Sc₃Ga₂N₅ (C2/m), -2.25% (001) biaxial strain | PBEsol | a-axis lattice constant 9.472 Å | unit-cell edge length b 4.338 Å | length of lattice vector c 6.764 Å | mass per unit volume 5.556 g/cc | mean nearest-neighbor separation 2.077 Å | d_min(Ga–first shell) 2.027 Å
Cu₃AsP₂Cl₂ (Fmm2), P = 3 GPa | PBE | a-axis lattice constant 6.449 Å | unit-cell edge length b 7.965 Å | length of lattice vector c 12.16 Å | mass per unit volume 4.236 g/cc | mean nearest-neighbor separation 2.274 Å
Li4Sc5Cr2 (Pbam) | PBE | a-axis lattice constant 7.703 Å | unit-cell edge length b 18.17 Å | length of lattice vector c 3.217 Å
PbZnTe₂ (P6̄m2) | PBE+D3(BJ) | a-axis lattice constant 4.318 Å | length of lattice vector c 17.88 Å | mass per unit volume 6.071 g/cc | mean nearest-neighbor separation 2.782 Å | d_min(Te–first shell) 2.557 Å | largest Te–ligand distance in the first coordination shell 3.006 Å
NdOCl (Cmme), -1% [100] uniaxial strain | PBE | a-axis lattice constant 5.604 Å | unit-cell edge length b 5.698 Å | length of lattice vector c 6.980 Å | mass per unit volume 5.831 g/cc | mean nearest-neighbor separation 2.593 Å | d_min(O–first shell) 2.334 Å
SnSi₇C₈ (R3m), +2% (0001) biaxial strain | PBE | a-axis lattice constant 3.220 Å | length of lattice vector c 61.95 Å | mass per unit volume 3.684 g/cc | mean nearest-neighbor separation 1.909 Å | d_min(Si–first shell) 1.854 Å | largest Si–ligand distance in the first coordination shell 1.959 Å
CdHgSSe (R3m), -1% [0001] uniaxial strain | PBEsol | a-axis lattice constant 4.251 Å | length of lattice vector c 20.51 Å | mass per unit volume 6.581 g/cc | mean nearest-neighbor separation 2.557 Å | d_min(Se–first shell) 2.615 Å | largest Se–ligand distance in the first coordination shell 2.654 Å
RbAgI₂ (P3̄m1), P = 2 GPa | PBEsol | a-axis lattice constant 4.398 Å | length of lattice vector c 7.878 Å | mass per unit volume 5.627 g/cc | mean nearest-neighbor separation 3.106 Å | d_min(Rb–first shell) 3.475 Å | largest Rb–ligand distance in the first coordination shell 3.939 Å
SnSi₃C₂Ge₂ (P3m1) | rev-vdW-DF2 | a-axis lattice constant 3.168 Å | length of lattice vector c 14.85 Å | mass per unit volume 4.789 g/cc | mean nearest-neighbor separation 2.148 Å
In₄Sb₃P (P4̄3m) | PBE | a-axis lattice constant 6.464 Å | mass per unit volume 5.260 g/cc | mean nearest-neighbor separation 2.727 Å
MnO (R3̄m) | PBE | a-axis lattice constant 3.183 Å | length of lattice vector c 7.443 Å | mass per unit volume 5.412 g/cc | mean nearest-neighbor separation 2.217 Å; vs measured: a = 4.45 Å (NaCl type, rhombohedrally distorted); MnO (manganosite, Fm-3m): density 5.4 g/cm³
HfMoN₂ (P6̄m2) | PBE | a-axis lattice constant 3.637 Å | length of lattice vector c 4.437 Å | mass per unit volume 9.882 g/cc | mean nearest-neighbor separation 2.100 Å
NaFeO₂ (C2/m), +1.5% (001) biaxial strain | PBE | a-axis lattice constant 5.455 Å | unit-cell edge length b 3.058 Å | length of lattice vector c 5.635 Å | mass per unit volume 4.147 g/cc | mean nearest-neighbor separation 2.142 Å | d_min(O–first shell) 2.056 Å; vs measured: unstrained NaFeO2 (phase not stated): density 4.05 g/cm³
In7P6As (R3m) | PBEsol | a-axis lattice constant 4.175 Å | length of lattice vector c 71.58 Å | mass per unit volume 4.909 g/cc | mean nearest-neighbor separation 2.548 Å
FePt₃Ni₂ (P2/m) | PBEsol | a-axis lattice constant 7.732 Å | unit-cell edge length b 2.678 Å | length of lattice vector c 8.051 Å | mass per unit volume 16.11 g/cc | mean nearest-neighbor separation 2.609 Å | lattice parameter β (conventional cell) 110.3 °
Hg₂AsCl (R3m) | PBE | a-axis lattice constant 4.544 Å | length of lattice vector c 21.70 Å | mass per unit volume 6.566 g/cc | mean nearest-neighbor separation 2.669 Å